Calculated properties

compound	symmetry	system	method	remark	result
amorphous indium zinc oxide (In:Zn = 1:2 in atomic ratio) with interstitial hydrogen	-	defect charge -1, H bridging two Zn at 1.60 and 1.69 Å, H to nearest O 2.73 Å	DFT (r2SCAN)	a learned potential made the glass; this method's wavenumbers just missed their lab check	highest harmonic vibrational frequency of H 1585 cm^-1; Bader atomic charge of H -0.38 e
an isolated pair of neutral F and Na atoms	-	lowest electronic state found, classical scattering by the repulsive part of the potential, by centre-of-mass energy	scalar-relativistic ωB97M-V	not checked against measurements	momentum-transfer cross section at 100 eV 1.89 Å²; momentum-transfer cross section at 300 eV 0.931 Å²; momentum-transfer cross section at 1000 eV 0.407 Å²; momentum-transfer cross section at 3000 eV 0.156 Å²
NiBe	Pm-3m	-	DFT-PBEsol	not checked against measurements; the lattice has imaginary phonons at 295 K in one or more functionals	areal ballistic conductance for transport normal to the (001) plane 1.05 ×10¹⁵ S/m²; areal ballistic conductance for transport normal to the (110) plane 1.03 ×10¹⁵ S/m²; areal ballistic conductance for transport normal to the (111) plane 1.07 ×10¹⁵ S/m²; ballistic conductance per area, mean over all planes 1.05 ×10¹⁵ S/m²
HCl-mediated In–As bond scission in the InAs model cluster InCl<sub>2</sub>(H<sub>2</sub>O)-AsH<sub>2</sub> in water	-	pathway with the new ligand coordinating to the metal first, 3 additional explicit waters, preformed etchant complex at 1 mol/L	ωB97M-V/C-PCM//B3LYP-D4	this method missed its lab check; in ωB97M-V/SMD it lies below a neighboring minimum, so is no barrier from that side; the vibrations don't confirm a saddle; includes the metal's uptake of water; the metal may hold too few waters	G<sub>rel</sub> of the 3rd TS (In-As bond-breaking step, T = 25 °C, zero at isolated reactants) -8.9 kJ/mol
an isolated pair of neutral F and Sb atoms	-	lowest electronic state found, spin-unrestricted	scalar-relativistic r²SCAN	-	net unpaired electron count at an internuclear distance of 0.5 Å 0.00; net unpaired electron count at an internuclear distance of 0.6 Å 0.00; net unpaired electron count at an internuclear distance of 0.7 Å 0.00; net unpaired electron count at an internuclear distance of 0.8 Å 0.00; net unpaired electron count at an internuclear distance of 0.9 Å 2; net unpaired electron count at an internuclear distance of 1 Å 2
clean, distorted cubic TaN(100) surface	-	C atom (in C6H15NSi; bonded to H, N and 2 C; one of 2 alike) of reacted SiH3(NiPr2) (split into C6H16NSi (on N and Ta) and H (on Ta)), at a coverage of 0.65/nm²	RPBE ΔSCF on r²SCAN+rVV10 geometries	not checked against measurements; the thin slab distorts; the surface is metastable, as it has a lower form; the slab is probably too thin, so it may be 0.4 eV off; other products may be lower	core-level C 1s binding-energy shift (relative to C bonded to H, N and 2 C in gaseous SiH3(NiPr2), after adding the adsorbate-free surface's work function) -1.82 eV
vacant O site with nitrogen introduced, located close to where amorphous Al<sub>2</sub>O<sub>3</sub> meets the (001) face of bixbyite In<sub>2</sub>O<sub>3</sub>	-	site in bixbyite In<sub>2</sub>O<sub>3</sub>, depth 4.7 Å, origin at interface 1	hybrid DFT (HSE06)	one site in one model; this method missed its lab check	isotropic 14N hyperfine parameter at the most spin-polarized atom in charge state 0 22.9 MHz
CsCl-type LuPd	Pm-3m	-	TASK	not checked against measurements	areal ballistic conductance for transport normal to the (001) plane 0.797 ×10¹⁵ S/m²; areal ballistic conductance for transport normal to the (110) plane 0.901 ×10¹⁵ S/m²; areal ballistic conductance for transport normal to the (111) plane 0.942 ×10¹⁵ S/m²; ballistic conductance per area, mean over all planes 0.892 ×10¹⁵ S/m²